We ran HISS on H interstitial close to the Ge(001)/Al2O3 interface (0.7 Å into the amorphous Al2O3 from interface 1, the upper (001) face of Ge against Al2O3, bonded to 1 O at charge +1, bonded to 1 O at charge -1) (remark: one site in one model; shallow levels aren't counted; includes a wider rearrangement of the stack; the H stays a proton, with its electrons on the stack's own atoms; its depth differs with its charge) and found that its most stable defect charge state with the Fermi energy at the top of the germanium valence band is 1 e and its q(EF = EC), Ge is -1 e.
When a near-interface Ge vacancy in pseudomorphic Ge on Si(001) (5.1 Å into the Ge from interface 1, at a site bonded to 4 Ge) is calculated with TASK (remark: one site in one model; shallow levels aren't counted), the most stable defect charge state with the Fermi energy at the top of the germanium valence band is -1 e and the q(EF = EC), Ge is -2 e.